Simulation summary

| formula | space group | theory | result |
|---|---|---|---|
| HfTiC | #59 | DFT (r2SCAN) | per-atom electron population of the occupied Hf(5d) states 3.0; occupied Hf 5d band center relative to the Fermi level -2.03 eV; per-atom electron population of the occupied Ti(3d) states 2.8; occupied Ti 3d band center relative to the Fermi level -2.35 eV; per-atom electron population of the occupied C(2p) states 3.4; occupied C 2p band center relative to the Fermi level -3.49 eV |
| Rb₃PuBr₇ | #8 | r²SCAN+rVV10 shifted to the HSE06 gap | calculated absorption onset relative to the band gap 0.01 eV; direct-transition absorption onset at α = 10 × 10⁴ cm⁻¹ 2.91 eV; direct contribution to the absorption coefficient at 589 nm 1.7 per μm; ideal solar cell efficiency for a 0.5 μm thick absorber with direct absorption only 23.9 % |
| PdAg₂Zn₄ | #10 | DFT (r2SCAN) | 4d-projected local density of states at the Fermi level per eV per palladium atom 0.18; 4d-projected local density of states at the Fermi level per eV per silver atom 0.048; 3d-projected local density of states at the Fermi level per eV per zinc atom 0.007 |
| ScRh₂Si | #139 | DFT (r2SCAN) | atomic volume 14.3 A^3/atom |
| Ca₆PdPt₅ | #65 | DFT (r2SCAN) | density of electronic states at ε_F 0.22 per eV per atom |
| Sr₂ZnRhO₆ | #225 | DFT (r2SCAN) | average electron effective mass 1.40 m_0 |
| Ag₃In₄ | #147 | DFT (r2SCAN) | density of electronic states at ε_F 0.30 per eV per atom |
| RbTiF₄ | #127 | r²SCAN+U shifted to the HSE06 gap | long-wavelength refractive index 1.49; electronic dielectric constant 2.21; n(589 nm) 1.50; long-wavelength Δn 0.038; birefringence (λ = 589 nm) 0.039; V_d 67 |